DFT results

Ta-Nb-Ir compound Ta$_{2}$NbIr (space group #225), neutral Ir vacancy (V$_{\mathrm{Ir}}$), 32-atom supercell by r²SCAN+rVV10 -> density of states N(E) averaged over approximately E$_{F}$ ± 0.4 eV 0.526 states/eV per atom
C15 V$_{2}$Zr (space group #227) by LAK (remark: doubtful) -> density of states N(E) averaged over approximately E$_{F}$ ± 0.4 eV 2.076 states/eV per atom
CaAl$_{2}$Ge$_{2}$ (calcium aluminum germanide) (space group #164), substitutional Zn impurity at the Al site (Zn$_{\mathrm{Al}}$), substituted fraction x = 1/12 by DFT-LDA -> density of states N(E) averaged over approximately E$_{F}$ ± 0.4 eV 0.148 states/eV per atom
ordered Sn$_{2.5}$Ge$_{0.5}$C$_{2}$ (space group #8) by r²SCAN+rVV10 -> density of states N(E) averaged over approximately E$_{F}$ ± 0.4 eV 0.159 states/eV per atom
PtSeTe (space group #156) by RPBE -> density of states N(E) averaged over approximately E$_{F}$ ± 0.4 eV 0.332 states/eV per atom
Mg-Co compound Mg$_{2}$Co (space group #180) by RPBE -> density of states N(E) averaged over approximately E$_{F}$ ± 0.4 eV 0.588 states/eV per atom, spin polarisation near the Fermi level -25.74 %, maximum site-projected spin moment 1.175 μB
TaSiAs (space group P4/nmm), Ga substituting for Si, under +1% of biaxial strain in the (001) plane, 1 in 8 by DFT (PBEsol) -> density of states N(E) averaged over approximately E$_{F}$ ± 0.4 eV 0.249 states/eV per atom
scandium (Sc) (space group #225) by optB88-vdW (remark: doubtful: the k-mesh, or the interpolation on it, may be too coarse) -> density of states N(E) averaged over approximately E$_{F}$ ± 0.4 eV 1.780 states/eV per atom
ordered W$_{0.5}$Mo$_{0.5}$C (space group #25), substitutional B impurity at the C site (B$_{\mathrm{C}}$) (next to 2 Mo and 4 W), substituted fraction x = 1/16 by r2SCAN meta-GGA -> density of states N(E) averaged over approximately E$_{F}$ ± 0.4 eV 0.221 states/eV per atom
Be2YNbSi2 (space group P-3m1), neutral Be vacancy, 24-atom cell by r2SCAN meta-GGA -> density of states N(E) averaged over approximately E$_{F}$ ± 0.4 eV 0.256 states/eV per atom
MoO2 (space group Fd-3m) by r²SCAN+rVV10 -> density of states N(E) averaged over approximately E$_{F}$ ± 0.4 eV 0.655 states/eV per atom
Si$_{4}$CGe$_{3}$ (space group #38), neutral C vacancy (V$_{\mathrm{C}}$), 32-atom supercell by DFT (PBE) -> density of states N(E) averaged over approximately E$_{F}$ ± 0.4 eV 0.245 states/eV per atom